Calculated properties

We ran r2SCAN with HSE06 band edges on S_Se in Cu2CdGeSeS3 [No. 8] (in the growth that favours it most) and found that its formation energy (charge 0, Fermi level at VBM) is -0.08 eV.

We ran r2SCAN with HSE06 band edges on Mg_Sc in RbBaScSi3O9 [No. 14] (remark: further charges may be stable) and found that its no-phonon line energy for electron trapping by the defect in charge state 0 is 4.51 eV, its relaxation energy E_rel (electron capture, initial charge 0) is 1.36 eV, its mean phonon energy ħω for electron capture at q = 0 is 83 meV, its lower-bound Huang-Rhys factor for capture of an electron by the defect with charge 0 is 16.4, its classical NMP barrier (e⁻ capture, initial charge state 0) is 1.82 eV and its photoluminescence peak energy for radiative recombination of a conduction-band electron with the defect in charge state 0 is 3.15 eV.

We ran r2SCAN with HSE06 band edges on Li_Ca in CaCuN [No. 131] and found that its (0/-) defect level above the top of the valence band is 0.08 eV and its (0/-) defect level below the bottom of the conduction band is 1.31 eV.

When C_Mg in rock salt magnesia is calculated with DD-RSH-CAM (remark: further charges may be stable), the (2+/+) defect level above the top of the valence band is 4.54 eV, the (2+/+) defect level below the bottom of the conduction band is 4.03 eV, the (+/0) defect level above the top of the valence band is 5.55 eV, the (+/0) defect level below the bottom of the conduction band is 3.02 eV, the (0/2-) defect level above the top of the valence band is 6.07 eV and the (0/2-) defect level below the bottom of the conduction band is 2.50 eV.